Simulation summary

Compound	Case	Functional	Remark	Result
cubic CaF2	V_Ca defect, charge -2, atom: F with 3 Ca at 2.25 Å, 2.6 Å from the defect	PBEsol ΔSCF on r2SCAN geometries	such values missed their lab check, which had only other elements	ΔE_B(F 1s) relative to the perfect crystal -1.56 eV
isolated neutral O–Sr diatomic system	lowest-energy spin-unrestricted solution found	scalar-relativistic r2SCAN	-	net number of unpaired spins at a separation of 1 Å 0.00; net number of unpaired spins at a separation of 1.1 Å 0.00; net number of unpaired spins at a separation of 1.2 Å 0.00; net number of unpaired spins at a separation of 1.3 Å 0.00; net number of unpaired spins at a separation of 1.4 Å 0.00; net number of unpaired spins at a separation of 1.5 Å 0.00
step Si2H6* + F* → SiH3SiH2* + HF* on the Si-terminated (112) facet of the tetragonal phase of WSi2	-	harmonic transition-state theory on r2SCAN+rVV10//rev-vdW-DF2	the same calculation in rev-vdW-DF2 missed its lab check on barriers	log10 of the forward rate constant in site⁻¹ s⁻¹ at 200 °C and unit coverages -8.5; log10 of the forward rate constant in site⁻¹ s⁻¹ at 300 °C and unit coverages -4.9; log10 of the forward rate constant in site⁻¹ s⁻¹ at 400 °C and unit coverages -2.4; 300 °C reverse rate constant per site at unit coverages, log10(k/s⁻¹) 2.4
the gas-phase dissociation GaCl2(dmae)⁻ (rearranged) → GaCl(dmae) + Cl⁻	dmae: 2-dimethylaminoethoxo	ωB97M-V//ωB97X-D3(BJ)	not checked against measurements	dissociation energy at 0 K 1.39 eV